| Compound | System | Theory | Remark | Result |
|---|---|---|---|---|
| amorphous Ga-Zn oxide (Ga:Zn = 1:2) | O atom (bonded to 1 Ga and 3 Zn; 2.84 Å from the defect) at an O vacancy holding one H (charge -1; as H on metal; the missing O was bonded to 1 Ga and 3 Zn; nearest metals Zn at 1.8 Å, Zn at 1.9 Å, Zn at 1.9 Å, Ga at 2.3 Å and Zn at 3.2 Å) | LAK on r2SCAN geometries | such values missed their lab check; a learned potential made the glass; metals trap two of the electrons, and in HSE06 such forms are almost never as stable as charge +1 | quadrupole coupling C_Q of ¹⁷O 3.19 MHz |
| amorphous In-Ga oxide (In:Ga = 3:1) | O atom (neighbours In at 2.17 Å (which has 5 O), In at 2.27 Å (5 O), In at 2.28 Å (6 O), In at 2.39 Å (5 O); 2.44 Å from the defect) at interstitial H (charge -1; as H on metal; nearest metals In at 1.8 Å, In at 2.1 Å, In at 2.8 Å, In at 2.9 Å and In at 3.5 Å) | HSE06 on r2SCAN geometries | such values missed their lab check; a learned potential made the glass; usually not the lowest form at this charge | quadrupole coupling C_Q of ¹⁷O 2.52 MHz; field-gradient asymmetry η 0.78 |
| amorphous In-Ga oxide (In:Ga = 1:2) | O atom (bonded to 2 In and 2 Ga; to 2 In and 1 Ga without the defect; 3.27 Å from the defect) at interstitial H (charge -1; as H on metal; nearest metals Ga at 1.7 Å, In at 1.9 Å, Ga at 3.0 Å, Ga at 3.3 Å and In at 3.3 Å) | HSE06 on r2SCAN geometries | such values missed their lab check; a learned potential made the glass; usually not the lowest form at this charge | quadrupole coupling C_Q of ¹⁷O 3.17 MHz |
| amorphous indium gallium zinc oxide with an atomic ratio of In:Ga:Zn = 3:1:1 | O atom (bonded to 3 In and 1 Zn; 3.30 Å from the defect) at interstitial H (charge -1; as a hydroxyl; nearest metals In at 2.7 Å, In at 2.7 Å, In at 2.7 Å, In at 2.8 Å and Ga at 3.1 Å) | r²SCAN | such values missed their lab check; a learned potential made the glass; metals trap two of the electrons, and in HSE06 such forms are almost never as stable as charge +1; includes a lasting rearrangement of the glass | quadrupole coupling C_Q of ¹⁷O -1.55 MHz; field-gradient asymmetry η 0.39 |
| amorphous In-Ga-Zn oxide (In:Ga:Zn = 3:2:1) | O atom (bonded to 2 In and 2 Zn; 2.94 Å from the defect) at interstitial H (charge -1; as H on metal; nearest metals Ga at 1.6 Å, In at 2.3 Å, Zn at 2.7 Å, In at 2.8 Å and In at 3.3 Å) | HSE06 on r2SCAN geometries | such values missed their lab check; a learned potential made the glass; usually not the lowest form at this charge; the sign means little, as η is near 1 | quadrupole coupling C_Q of ¹⁷O 3.10 MHz |
| amorphous In-Ga oxide (In:Ga = 1:5) | O atom (bonded to 3 Ga at 1.84 to 2.15 Å), defect-free, quenched sample 4 | r²SCAN | such values missed their lab check; a learned potential made the glass | quadrupole coupling C_Q of ¹⁷O 5.55 MHz; field-gradient asymmetry η 0.47 |
| gallium zinc oxide (amorphous, 5 Ga per 1 Zn) | O atom (bonded to 3 Ga; 2.72 Å from the defect) at interstitial H (charge -1; as H on metal; nearest metals Zn at 1.7 Å, Ga at 1.7 Å, Zn at 2.8 Å, Ga at 3.1 Å and Ga at 3.1 Å) | HSE06 on r2SCAN geometries | such values missed their lab check; a learned potential made the glass; usually not the lowest form at this charge | quadrupole coupling C_Q of ¹⁷O 5.63 MHz |
| gallium zinc oxide (amorphous, 1 Ga per 5 Zn) | O atom (bonded to 1 Ga and 2 Zn; 2.95 Å from the defect) at an O vacancy (charge 0; the missing O was bonded to 1 Ga and 3 Zn; nearest metals Ga at 1.6 Å, Zn at 1.7 Å, Zn at 2.6 Å, Zn at 2.8 Å and Ga at 3.2 Å) | r²SCAN | such values missed their lab check; a learned potential made the glass | quadrupole coupling C_Q of ¹⁷O 4.59 MHz; field-gradient asymmetry η 0.46 |
| gallium zinc oxide (amorphous, 2 Ga per 1 Zn) | O atom (bonded to 2 Ga and 1 Zn at 1.85 to 1.88 Å) (the higher in coupling of 2 such), defect-free, quenched sample 8 | HSE06 on r2SCAN geometries | such values missed their lab check; a learned potential made the glass | quadrupole coupling C_Q of ¹⁷O 5.66 MHz |
| amorphous In-Zn oxide (In:Zn = 5:1) | O atom (bonded to 3 In; 3.21 Å from the defect) at an O vacancy (charge 0; the missing O was bonded to 3 In and 1 Zn; nearest metals In at 2.0 Å, In at 2.2 Å, In at 2.5 Å, Zn at 3.3 Å and In at 3.5 Å) | LAK on r2SCAN geometries | such values missed their lab check; a learned potential made the glass; it may ionize in a larger cell | quadrupole coupling C_Q of ¹⁷O 4.89 MHz |
| amorphous Ga-Zn oxide (Ga:Zn = 1:1) | O atom (bonded to 2 Ga and 1 Zn; 2.91 Å from the defect) at an O vacancy (charge 0; the missing O was bonded to 2 Ga and 1 Zn; nearest metals Zn at 1.5 Å, Ga at 1.6 Å, Ga at 2.5 Å, Zn at 3.0 Å and Ga at 3.3 Å) | LAK on r2SCAN geometries | such values missed their lab check; a learned potential made the glass | quadrupole coupling C_Q of ¹⁷O 4.24 MHz |
| amorphous indium gallium zinc oxide with an atomic ratio of In:Ga:Zn = 4:1:1 | O atom (bonded to 3 In; 1.89 Å from the defect) at interstitial H (charge +1; as a hydroxyl; nearest metals In at 2.5 Å, Zn at 2.5 Å, In at 2.6 Å, In at 2.8 Å and In at 3.0 Å) | HSE06 on r2SCAN geometries | such values missed their lab check; a learned potential made the glass | quadrupole coupling C_Q of ¹⁷O 3.44 MHz |
| amorphous indium gallium zinc oxide with an atomic ratio of In:Ga:Zn = 2:1:2 | O atom (bonded to 1 In, 1 Ga and 2 Zn; 2.51 Å from the defect) at an O vacancy with one H 2.9 Å away (charge -1; as H on metal; the missing O was bonded to 2 Ga and 1 Zn; the metals nearest to the vacant site are In at 2.1 Å, In at 2.1 Å, Zn at 2.2 Å, Zn at 3.3 Å and Ga at 3.4 Å) | HSE06 on r2SCAN geometries | such values missed their lab check; a learned potential made the glass; it may ionize in a larger cell; metals trap two of the electrons, and in HSE06 such forms are almost never as stable as charge +1; includes a lasting rearrangement of the glass | quadrupole coupling C_Q of ¹⁷O 4.27 MHz |
| amorphous In-Zn oxide (In:Zn = 1:2) | O atom (bonded to 2 In and 2 Zn; 2.68 Å from the defect) at an O vacancy holding one H (charge +1; as H on metal; the missing O was bonded to 2 In and 2 Zn; nearest metals Zn at 1.9 Å, In at 2.3 Å, Zn at 2.6 Å, In at 2.7 Å and Zn at 3.1 Å) | LAK on r2SCAN geometries | such values missed their lab check; a learned potential made the glass | quadrupole coupling C_Q of ¹⁷O -1.55 MHz |
| amorphous indium gallium zinc oxide with an atomic ratio of In:Ga:Zn = 2:3:1 | O atom (bonded to 3 Ga; to 1 In and 3 Ga without the defect; 3.11 Å from the defect) at an O vacancy holding one H (charge -1; as H on metal; the missing O was bonded to 2 In, 1 Ga and 1 Zn; nearest metals In at 1.7 Å, Zn at 2.2 Å, Ga at 2.3 Å, In at 3.1 Å and Ga at 3.4 Å) | HSE06 on r2SCAN geometries | such values missed their lab check; a learned potential made the glass; it may ionize in a larger cell; metals trap two of the electrons, and in HSE06 such forms are almost never as stable as charge +1 | quadrupole coupling C_Q of ¹⁷O 4.39 MHz |
| amorphous In-Ga-Zn oxide (In:Ga:Zn = 3:1:2) | O atom (bonded to 3 In and 1 Ga; 3.07 Å from the defect) at an O vacancy holding one H (charge +1; as H on metal; the missing O was bonded to 1 In and 2 Zn; nearest metals Zn at 1.9 Å, Zn at 2.0 Å, In at 2.1 Å, In at 3.3 Å and Ga at 3.4 Å) | HSE06 on r2SCAN geometries | such values missed their lab check; a learned potential made the glass | quadrupole coupling C_Q of ¹⁷O 3.58 MHz |